{"compound": "Cl_O defect in a-In-Ga-O (In/Ga = 1/5)", "system": "at an O site originally bonded to Ga at 1.85 Å, Ga at 1.90 Å, Ga at 1.91 Å", "method": "HISS", "remark": "a learned potential made the glass; not checked against measurements; one site in one model; includes a lasting rearrangement of the glass", "energy change on filling the oxygen vacancy from ½Cl₂ (charge 0 before and +1 after, Fermi level at the conduction band edge, negative if favourable) [eV]": -0.91, "energy change on filling the oxygen vacancy from ½Cl₂ (charge +2 before and +1 after, Fermi level at the conduction band edge, negative if favourable) [eV]": -2.26}
{"compound": "O-site Cl dopant in a-InGaZnO₄", "system": "at an O site originally bonded to Ga at 1.86 Å, Zn at 1.97 Å, In at 2.21 Å", "method": "HSE06 (relaxed in HSE06)", "remark": "a learned potential made the glass; not checked against measurements; one site in one model; includes a lasting rearrangement of the glass", "energy change on filling the oxygen vacancy from ½Cl₂ (charge 0 before and +1 after, Fermi level at the conduction band edge, negative if favourable) [eV]": -1.87, "energy change on filling the oxygen vacancy from ½Cl₂ (charge +2 before and +1 after, Fermi level at the conduction band edge, negative if favourable) [eV]": -2.09}
{"compound": "F on O's site in amorphous Ga-Zn oxide (Ga:Zn = 2:1)", "system": "at an O site originally bonded to Ga at 1.82 Å, Ga at 1.95 Å, Zn at 1.98 Å", "method": "DD-PBE0", "remark": "a learned potential made the glass; not checked against measurements; one site in one model", "energy change on filling the oxygen vacancy from ½F₂ (charge 0 before and +1 after, Fermi level at the conduction band edge, negative if favourable) [eV]": -3.46, "energy change on filling the oxygen vacancy from ½F₂ (charge +2 before and +1 after, Fermi level at the conduction band edge, negative if favourable) [eV]": -5.33}
{"compound": "substitutional chlorine impurity (Cl_O) in amorphous In-Ga-Zn-O of composition In:Ga:Zn = 2:1:2", "system": "at an O site originally bonded to Ga at 1.82 Å, In at 2.17 Å, In at 2.27 Å, In at 2.31 Å", "method": "HSE06 hybrid DFT", "remark": "a learned potential made the glass; not checked against measurements; one site in one model", "energy change on filling the oxygen vacancy from ½Cl₂ (charge 0 before and +1 after, Fermi level at the conduction band edge, negative if favourable) [eV]": -1.47, "energy change on filling the oxygen vacancy from ½Cl₂ (charge +2 before and +1 after, Fermi level at the conduction band edge, negative if favourable) [eV]": -1.48}
{"compound": "Cl on O's site in amorphous In-Ga-Zn oxide (In:Ga:Zn = 3:2:1)", "system": "mean over sites", "method": "DD-PBE0", "remark": "a learned potential made the glass; not checked against measurements", "energy change on filling the oxygen vacancy from ½Cl₂ (charge 0 before and +1 after, Fermi level at the conduction band edge, negative if favourable) [eV]": -1.73, "energy change on filling the oxygen vacancy from ½Cl₂ (charge +2 before and +1 after, Fermi level at the conduction band edge, negative if favourable) [eV]": -2.38}